clinopyroxene magnesium metagermanate / r²SCAN / energy of the cheapest swap of two unlike atoms 2.24 eV
(21-34) tristrontium aluminate surface (space group R32) / r²SCAN (remark: may be polar) / surface energy 1.25 J/m²
Cu3Pt4Ge (space group P4/mmm) / r²SCAN / net moment 0.00 μB per atom
Al5Co4Si (space group C2/m) / r²SCAN / net moment 0.00 μB per atom
Pt4SrAs6 (space group C2/c) / HSE06 / calculated least direct gap 0.51 eV / calculated band gap with spin-orbit coupling 0.49 eV
Mn13Ge2 (space group P-3m1) / r²SCAN / net moment 0.00 μB per atom
V16InLu15O64 (space group I-4m2) / HSE06 / calculated band gap 4.49 eV
(111) erbium(III) selenite surface (space group P-1) / r²SCAN / surface energy 0.32 J/m²
ordered Mg0.5Cd0.25Zn0.25O (space group I-42m) / TASK / calculated excess of the least direct gap over the band gap in TASK 0.00 eV
GdMgNi4 (space group F-43m), (331) surface / r²SCAN / surface energy 1.82 J/m²
Pb4SeS3 (space group R-3m), (01-18) surface / r2SCAN+rVV10 / ionization potential 4.63 eV
(310) Al2Sr2O5 surface (space group Ima2) / r²SCAN (remark: may be polar) / surface energy 1.87 J/m²